First-principles data

PBEsol gives the (100) intermetallic LaRhSn2 surface in Cmcm, #63 (4.5 Å film) a D(E) averaged from about 0.2 eV below to about 0.2 eV above E_F of 0.661 states/eV per atom. PBEsol predicts that the (11-20) ordered ScTe0.5Se0.5 surface in P-6m2, #187 (7.7 Å film) has a D(E) averaged from about 0.2 eV below to about 0.2 eV above E_F of 0.882 states/eV per atom. r²SCAN predicts that the (101) intermetallic Ag4Cu surface in P4/mmm, #123 (8.4 Å film) has a D(E) averaged from about 0.2 eV below to about 0.2 eV above E_F of 0.310 states/eV per atom. PBEsol gives the (010) face of hafnium nickel silicide Hf3Ni2Si4 in C2/m, #12 (7.8 Å film) a D(E) averaged from about 0.2 eV below to about 0.2 eV above E_F of 0.476 states/eV per atom. PBEsol predicts that a thin (10-10)-oriented layer of calcium manganese gallium germanide Ca3MnGa3Ge2 (about 12 Å thick (on the ordered crystal's own axes)) has a D(E) averaged from about 0.2 eV below to about 0.2 eV above E_F of 0.508 states/eV per atom, a spin polarization P close to the Fermi level of -21.51 % and a highest spin moment of any atom of 3.321 μ_B. LDA predicts that the (101) intermetallic Sc5Pd4Zn surface in P4/mmm, #123 (9.6 Å film) has a D(E) averaged from about 0.2 eV below to about 0.2 eV above E_F of 0.881 states/eV per atom. PBEsol predicts that the (110) surface of ScTiO in P4/nmm (8.9 Å film) has a D(E) averaged from about 0.2 eV below to about 0.2 eV above E_F of 0.864 states/eV per atom. PBEsol predicts that the (010) surface of La6Co2N in C2/m (5.7 Å film) has a D(E) averaged from about 0.2 eV below to about 0.2 eV above E_F of 1.107 states/eV per atom. HSE06 predicts that intermetallic SrLa2Cu6 in P6/mmm, #191 has a D(E) averaged from about 0.2 eV below to about 0.2 eV above E_F of 0.532 states/eV per atom. HISS gives a thin (100)-oriented layer of intermetallic WCo3 (about 8 Å thick ({0001} on the underlying hexagonal axes)) a D(E) averaged from about 0.2 eV below to about 0.2 eV above E_F of 0.220 states/eV per atom, a spin polarization P close to the Fermi level of 22.74 % and a highest spin moment of any atom of 1.891 μ_B. r²SCAN predicts that a thin (001)-oriented layer of barium nickel germanide BaNiGe (about 8 Å thick (on the ordered crystal's own axes), with Si for the outermost Ge) has a D(E) averaged from about 0.2 eV below to about 0.2 eV above E_F of 0.737 states/eV per atom. PBEsol gives intermetallic TaMn4Al3 in P4/mmm, #123 a D(E) averaged from about 0.2 eV below to about 0.2 eV above E_F of 0.888 states/eV per atom, a spin polarization P close to the Fermi level of -78.00 %, a Hill-averaged shear modulus G_H of 82.56 GPa, a modulus of elasticity (Hill average) of 214.9 GPa, a C11 of 255.9 GPa and a C12 of 155.4 GPa. HSE06 predicts that a thin (111)-oriented layer of intermetallic TiRh3 (about 13 Å thick) has a D(E) averaged from about 0.2 eV below to about 0.2 eV above E_F of 0.632 states/eV per atom. HSE06 predicts that the (010) face of barium indium antimonide BaIn4Sb2 in C2/m, #12 (10.2 Å film) has a D(E) averaged from about 0.2 eV below to about 0.2 eV above E_F of 0.272 states/eV per atom. LDA (VWN) predicts that intermetallic Au2AgIn in I-4m2, #119 has a D(E) averaged from about 0.2 eV below to about 0.2 eV above E_F of 0.293 states/eV per atom and an average electron speed at the Fermi level of 10.73 10⁵ m/s. HSE06 predicts that intermetallic SrLa7 in Immm, #71 has a D(E) averaged from about 0.2 eV below to about 0.2 eV above E_F of 1.300 states/eV per atom. PBEsol gives intermetallic La4YIn5 in P4/mmm, #123 a D(E) averaged from about 0.2 eV below to about 0.2 eV above E_F of 0.597 states/eV per atom. HSE06 predicts that the (010) In3AgAu2YCa2 surface in Amm2, #38 (20.3 Å film) (remark: doubtful) has a D(E) averaged from about 0.2 eV below to about 0.2 eV above E_F of 0.476 states/eV per atom. mBEEF predicts that the (010) Cu2SbTe3 surface in Cc, #9 (14.7 Å film) has a D(E) averaged from about 0.2 eV below to about 0.2 eV above E_F of 0.465 states/eV per atom. vdW-DF3-opt1 gives the (110) intermetallic RuIrCuAl surface in P4mm, #99 (8.1 Å film) a D(E) averaged from about 0.2 eV below to about 0.2 eV above E_F of 0.833 states/eV per atom. HLE17 gives the (100) surface of MnNi2Zn in I4/mmm (7.5 Å film) a D(E) averaged from about 0.2 eV below to about 0.2 eV above E_F of 0.398 states/eV per atom, a spin polarization P close to the Fermi level of -32.55 % and a highest spin moment of any atom of 4.186 μ_B. r²SCAN gives intermetallic Sr2RhGa6 in P-3m1, #164 a D(E) averaged from about 0.2 eV below to about 0.2 eV above E_F of 0.420 states/eV per atom. rev-vdW-DF2 gives an atomically thin sheet of molybdenum rhenium sulfide MoReS4 in C2/m, #12 (1 layer) a D(E) averaged from about 0.2 eV below to about 0.2 eV above E_F of 0.353 states/eV per atom. HSE06 gives a thin (100)-oriented layer of gold copper germanide Au2Cu8Ge (about 13 Å thick (on the ordered crystal's own axes)) a D(E) averaged from about 0.2 eV below to about 0.2 eV above E_F of 0.246 states/eV per atom.